aqueous conversion of [Cu(CH3O3S)(H2O)5]⁺ (octahedral, doublet, ligand bound by 1 sulfuryl O) to [Cu(CH3O3S)(H2O)3]⁺ (square planar, doublet, ligand bound by 1 sulfuryl O), balanced by liquid water; ligand, in any protonation state: methanesulfonate
functional: r2SCAN-D4/SMD//B3LYP-D4 with no outer waters
remark: not checked against measurements
standard Gibbs energy difference (products − reactants) at 25 °C: 20.0 kJ mol⁻¹

lithium–sodium neutral-atom pair in isolation, zero of energy at infinitely separated atoms, lowest electronic state obtained
functional: scalar-relativistic ωB97M-V
remark: not checked against measurements
E_int at R = 0.6 Å: 78.33 eV
E_int at R = 0.7 Å: 47.23 eV
E_int at R = 0.8 Å: 28.90 eV
E_int at R = 0.9 Å: 18.12 eV
E_int at R = 1 Å: 11.73 eV
E_int at R = 1.1 Å: 7.884 eV

p(2×2) asymmetric-dimer reconstruction of clean Si(100), Cl atom (in Cl2MoO; bonded to Mo; Cl-Mo 2.23 Å) of reacted MoOCl4 (split into Cl2MoO (on Si) and 2 × Cl (on Si)), surface coverage 0.85 nm⁻²
functional: PBEsol ΔSCF on r2SCAN+rVV10 geometries
remark: its lab check passed, but had no case like this; other products may be lower; less sure, as electrons probably drifted into a level that the hole pulls down
binding energy Eb of the chlorine 2p3/2 level with respect to the vacuum level of the surface without adsorbates (calibrated to one measured line): 203.97 eV

interstitial oxygen just below the aluminum-terminated (100) surface of RuAl, most stable subsurface site at depths of 2.15 to 4.3 Å, 1.4 O per nm²
functional: BEEF-vdW on rescaled rev-vdW-DF2 geometries
remark: the same calculation in rev-vdW-DF2 missed its lab check on pure metals
ΔE_abs of O vs. gas-phase H2O − H2 (negative = exothermic): 1.75 eV
energy relative to adsorbed O: 2.98 eV

model native oxide of Cu: Cu2O(100), bridging OH coverage 5.6 per nm², reaction C6H11* + H2 → C6H12 + H* at a full inhibitor layer of 3-hexyne (bound by hexyne + H* → C6H11*; 2.8 per nm²), cell footprint 1.43 nm²
functional: r2SCAN+rVV10
remark: this method missed its lab check on layers' densities and losses; the gaseous product is hardly bound there
adsorbed-product state energy with respect to the isolated reactants: 0.62 eV

Ni2Si (space group Pnma, no. 62), H hopping between interstitial positions, highest-energy TS for 3D migration, H coordination: 3 Ni + 1 Si
functional: r2SCAN
lower vibrational energy ħω of H perpendicular to the migration path (host atoms fixed): 160 meV
higher H vibrational frequency ħω normal to the jump path in a rigid host lattice: 214 meV

first transition state in the aqueous cleavage of the Si-O bond of SiF3-OSiF3 (a cluster model of SiO2) by acid hydrolysis with H3O⁺, 3 further explicit waters, etchant at 1 mol/L, associative path; at this point: Si-O forms and H transfer
functional: B3LYP-D4/C-PCM
remark: the vibrations don't confirm a saddle
interatomic distance r(Si-O) for the bond to the departing group: 1.608 Å
d(Si–O) of the forming bond: 2.369 Å
entering group–reaction centre–leaving group angle: 79 degrees

host Ga-O bond close to the interface of an amorphous Al2O3 film on amorphous In3GaZn2O8, 0.4 Å into the amorphous Al2O3 from interface 1, total charge 0, reaction: Ga-O + HF → Ga-F + H-O
functional: r2SCAN
remark: one path at one site in one model; the end is hardly a minimum; only H's modes are counted, with one too many at the saddle; not checked against measurements
change in forward barrier height due to zero-point energy, for hydrogen: 0.009 eV
zero-point energy of the transition state minus that of the reactant state, with deuterium: 0.006 eV
zero-point contribution to the barrier of the back reaction with hydrogen: -0.013 eV
ΔZPE of the reverse barrier with deuterium: -0.009 eV
ZPE correction to ΔE_rxn with ordinary hydrogen (protium): 0.022 eV
ΔE_ZPE (reaction, D): 0.015 eV

InGaZnO4 (space group P2/m, no. 10), Li–F defect pair (Li_{Zn}–F_{O}), Ga and Zn ordered in rows, charge +1, spin 1/2, on the O site with 3 In and 1 Zn at a mean 2.12 Å, about Cs symmetry, nucleus: F with 1 Li at 2.08 Å and 3 In at 2.28 to 2.32 Å, part of the defect, 2.83 Å from the atom with the most spin
functional: PBEsol on HSE06 geometries
spin-up minus spin-down electron count in the atom's Voronoi cell: 0.003 electrons

OH-covered Al/Rh-terminated RhAl(110), 1.01 nm² of surface per periodic cell
functional: optB88-vdW//rev-vdW-DF2
remark: not checked against measurements; the surface itself rearranges; may be far too high, as forms that rebuild the surface were set aside
adsorbate formation energy averaged over the layer, 15.8 nm⁻², with chemical potentials set by H2O(g) and H2(g): -0.76 eV

alpha-quartz SiO2 (space group P3221), Al on Si's site next to interstitial F, charge +1, spin 1/2, about C1 symmetry, nucleus: O with 1 Si at 1.62 Å and 1 Al at 1.69 Å, 2.63 Å from the atom with the most spin
functional: r2SCAN on HSE06 geometries
remark: a lower, rearranged state exists; HSE06, which gave the structure, may spread the hole too far
CQ(¹⁷O): 4.88 MHz
spin-up minus spin-down electron count in the atom's Voronoi cell: 0.251 electrons

an extra Co atom in amorphous Si2N2O, charge +1, mean over cells' lowest sites
functional: r2SCAN
remark: a learned potential made the glass; the guest binds to a flaw of the glass in some cells
Bader effective charge of Co, positive for electron loss: 0.72 e
N↑ − N↓: 2 μB

the reaction MoBr4* → MoBr3* + Br* on Mo(110) precovered with 5.3 Br per nm², 1.12 nm² cell
functional: harmonic transition-state theory on rev-vdW-DF2
remark: this method missed its lab check on clean surfaces' barriers; the barrier may be too high, as the path starts above the reactants' lowest state; no saddle, and the path may rise further
log10 of the reactive sticking probability at 300 °C, assuming no blocking by the layer: 0.0

anatase polymorph of TiO2 with 1 Mg and 2 Ta incorporated substitutionally at Ti sites for every 8 formula units, stress-free, lowest-energy arrangement identified
functional: r2SCAN+rVV10
remark: this method missed its lab check; these methods wrongly put other TiO2 phases below rutile
energy with the rutile phase taken as zero: 17.4 meV per formula unit

the gas-phase ion-pair formation e⁻ + MoI4 → MoI3⁺ + I⁻ + e⁻
functional: r2SCAN-D4//ωB97X-D3(BJ)
remark: not checked against measurements
0 K thermochemical limit for the reaction: 7.51 eV

diamond-cubic Ge (space group Fd-3m), As on Ge's site next to interstitial O, in its lowest form at each charge
functional: r2SCAN
relaxation volume ΔV_rel of the +1 charge state, Fermi energy at the valence band edge: 16.0 Å^3
relaxation volume in charge state +1 with the Fermi level at the conduction band minimum: 23.5 Å^3
lowest (most negative or least positive) strain derivative of the formation energy among defect orientations, (001) biaxial tension, charge state +1, Fermi level at the valence band maximum: -99 meV/%
maximum dE_f/dε over defect orientations for biaxial tensile strain in the (001) plane, q = +1, EF at the VBM: -91 meV/%
lowest slope of formation energy vs. tensile strain among defect orientations, uniaxial stress along [110], charge +1, Fermi level at the valence band maximum: -85 meV/%
formation energy change per unit tensile strain under [110] uniaxial stress, highest value over orientations, q = +1, EF at the valence band maximum: -6 meV/%